When the reaction O-H* + MoOF4 → O-MoF4(OH)* on methylated amorphous SiO₂ with 2.8 × 10¹⁴ Si-CH₃/cm² and 1.4 × 10¹⁴ OH/cm² (SiOCH model) (1.45 nm² slab cell, gas phase at 10 Pa) is calculated with transition-state theory on rev-vdW-DF2//r²SCAN+rVV10 (remark: this method missed its lab check on sticking probabilities; a higher saddle may lie on the way; an unconfirmed saddle; one patch of a glass that a learned potential made; the product can fall back, so it assumes a further step that takes 1 s; the slab may have a lower form; with estimated vibrations), the log10 of the net turnover frequency in s⁻¹ at 150 °C, neglecting competing reactions is -11.2, the log10 of the net turnover frequency in s⁻¹ at 250 °C, neglecting competing reactions is -11.7, the log10 of the net turnover frequency in s⁻¹ at 350 °C, neglecting competing reactions is -12.0 and the log10 of the net turnover frequency in s⁻¹ at 450 °C, neglecting competing reactions is -12.2. When the reaction Hf(NMe2)4 → Hf(NMe2)3* + NMe2* (Hf(NMe2)4 = tetrakis(dimethylamido)hafnium) at a full inhibitor layer of acetic acid (bound by AcOH → C2H3O* + O* + ½ H2; 3.9 per nm²) on bare Mo(110) (1.54 nm² cell, gas at 10 Pa) is calculated with transition-state theory on rev-vdW-DF2//r²SCAN+rVV10 (remark: not checked against measurements; an unconfirmed saddle; the product can fall back, so it assumes a further step that takes 1 s; with estimated vibrations), the log10 of the net turnover frequency in s⁻¹ at 150 °C, neglecting competing reactions is -7.4, the log10 of the net turnover frequency in s⁻¹ at 250 °C, neglecting competing reactions is -7.4 and the log10 of the net turnover frequency in s⁻¹ at 350 °C, neglecting competing reactions is -8.9. We ran transition-state theory on rev-vdW-DF2//r²SCAN+rVV10 on the reaction [C5H4N]* + MoCl5 → Cl* + [C5H4N]MoCl4* at a full inhibitor layer of pyridine (bound by pyridine → C5H4N* + ½ H2; 4.5 per nm²), less one molecule per cell, on bare TiN(100) surface (1.78 nm² slab cell, gas phase at 10 Pa) (remark: not checked against measurements; in the adsorbed product the ligand only bridges to the surface; other bonds change too; the product can fall back, so it assumes a further step that takes 1 s; with estimated vibrations) and found that its log10 of the net turnover frequency in s⁻¹ at 250 °C, neglecting competing reactions is -10.5, its log10 of the net turnover frequency in s⁻¹ at 400 °C, neglecting competing reactions is -8.1 and its log10 of the net turnover frequency in s⁻¹ at 550 °C, neglecting competing reactions is -7.5. We ran transition-state theory on r²SCAN+rVV10 on the reaction HfCp(NMe2)3 → C11H22HfN3* + H* (by C-H scission; HfCp(NMe2)3 = (cyclopentadienyl)tris(dimethylamido)hafnium) at a full inhibitor layer of benzenethiol (bound by PhSH → C6H5* + S* + ½ H2; 1.9 per nm²), less one molecule per cell, on clean Ru(0001) surface (1.57 nm² slab cell, gas phase at 10 Pa) (remark: not checked against measurements; assumes that the H is carried off; with estimated vibrations) and found that its log10 of the net turnover frequency in s⁻¹ at 150 °C, neglecting competing reactions is 4.1, its log10 of the net turnover frequency in s⁻¹ at 250 °C, neglecting competing reactions is 4.1 and its log10 of the net turnover frequency in s⁻¹ at 350 °C, neglecting competing reactions is 4.0. We ran transition-state theory on rev-vdW-DF2//r²SCAN+rVV10 on the reaction O-H* + WCl5 → O-WCl4* + HCl at a full inhibitor layer of acetylacetone (enol) (bound by Hacac + OH* → C5H7O2* + H2O; 3.6 per nm²), less one molecule per cell, on a-Al₂O₃ with an OH site density of 7.2 sites/nm² (1.11 nm² slab cell, gas phase at 10 Pa) (remark: not checked against measurements; a product has no bond to the surface, and might desorb; a surface atom is drawn up, over an unknown barrier; from a constrained structure, not a true saddle; one patch of a glass that a learned potential made; the slab has a lower form; the top may be a constrained point on the way into the layer; with estimated vibrations) and found that its log10 of the net turnover frequency in s⁻¹ at 250 °C, neglecting competing reactions is 0.6, its log10 of the net turnover frequency in s⁻¹ at 400 °C, neglecting competing reactions is 0.2 and its log10 of the net turnover frequency in s⁻¹ at 550 °C, neglecting competing reactions is 0.0. When the reaction O-H* + Ru(cymene)(chd) → O-Ru(cymene)(chd·H)* (Ru(cymene)(chd) = (1,3-cyclohexadiene)(p-cymene)ruthenium) on a-TiO₂ with an OH site density of 4.1 sites/nm² (1.46 nm² slab cell, gas phase at 10 Pa) is calculated with transition-state theory on rev-vdW-DF2//r²SCAN+rVV10 (remark: this method missed its lab check on sticking probabilities; a lower path may exist; one patch of a glass that a learned potential made; the product can fall back, so it assumes a further step that takes 1 s), the log10 of the net turnover frequency in s⁻¹ at 150 °C, neglecting competing reactions is 0.6, the log10 of the net turnover frequency in s⁻¹ at 250 °C, neglecting competing reactions is -2.6, the log10 of the net turnover frequency in s⁻¹ at 350 °C, neglecting competing reactions is -4.8 and the log10 of the net turnover frequency in s⁻¹ at 450 °C, neglecting competing reactions is -6.4. We ran transition-state theory on rev-vdW-DF2//r²SCAN+rVV10 on the reaction HfCp(NMe2)3 → C11H22HfN3* + H* (by C-H scission; HfCp(NMe2)3 = (cyclopentadienyl)tris(dimethylamido)hafnium) at a full inhibitor layer of HCOOH (bound by HCOOH → CHO2* + ½ H2; 7.4 per nm²), less one molecule per cell, on clean W(110) surface (1.48 nm² slab cell, gas phase at 10 Pa) (remark: not checked against measurements; a product has no bond to the surface, and might desorb; assumes that the H is carried off; with estimated vibrations) and found that its log10 of the net turnover frequency in s⁻¹ at 150 °C, neglecting competing reactions is -8.0, its log10 of the net turnover frequency in s⁻¹ at 250 °C, neglecting competing reactions is -7.8 and its log10 of the net turnover frequency in s⁻¹ at 350 °C, neglecting competing reactions is -7.7. When the reaction O-H* + Hf(MeCp)2Me2 → O-Hf(MeCp)Me2* + MeCpH (Hf(MeCp)2Me2 = dimethylbis(methylcyclopentadienyl)hafnium) at a full inhibitor layer of (dimethylamino)trimethylsilane (bound by SiMe3(NMe2) + H* → SiC3H9* + C2H7N; 2.5 per nm²), less one molecule per cell, on amorphous HfO2 with 6.7 OH per nm² (1.19 nm² cell, gas at 10 Pa) is calculated with transition-state theory on ωB97M-V//r²SCAN+rVV10 (remark: not checked against measurements; one patch of a glass that a learned potential made; with estimated vibrations), the log10 of the net turnover frequency in s⁻¹ at 150 °C, neglecting competing reactions is -23.2, the log10 of the net turnover frequency in s⁻¹ at 250 °C, neglecting competing reactions is -19.2 and the log10 of the net turnover frequency in s⁻¹ at 350 °C, neglecting competing reactions is -16.5.